Computed values

Compound & Symmetry & Case & Theory & Remark & Result \\
\hline
Ta3Tl & P4/mmm & at 1.5 GPa & PBEsol & - & lowest optical phonon at the zone centre (negative if imaginary) 109.7 cm⁻¹ \\
LiNbIrIn & F-43m & - & HSE06 & - & calculated smallest direct gap 1.622 eV \\
Hf2Si & P63/mmc & - & r2SCAN & - & density of states within about 0.2 eV of the Fermi level 0.352 states/eV per atom; Drude plasma energy (mean over directions) 2.261 eV; Drude plasma energy (in the basal plane) 1.939 eV; resistivity times mean free path, ρλ (mean over directions) 44.85 10⁻¹⁶ Ω m²; resistivity times mean free path, ρλ (in the basal plane) 54.07 10⁻¹⁶ Ω m²; resistivity times mean free path, ρλ (along c) 33.45 10⁻¹⁶ Ω m² \\
Ga4AlAs3Sb2 & R3m & - & GAM & without LO-TO splitting & top optical phonon 330 cm-1 \\